First-principles data

r2SCAN gives an In atom (bonded to 5 O; 3.82 Å from the defect) at an O vacancy (charge +2; the missing O was bonded to 2 In and 1 Ga; nearest metals In at 1.9 Å, In at 2.5 Å, Ga at 2.7 Å, Ga at 3.4 Å and In at 3.8 Å) in InGaZnO4 in a low-density amorphous state at 4.75 g/cm³ (remark: such values missed their lab check, which had only other elements; a learned potential made the glass) a C_Q(¹¹⁵In) of 72 MHz and a quadrupole asymmetry parameter η of 0.76.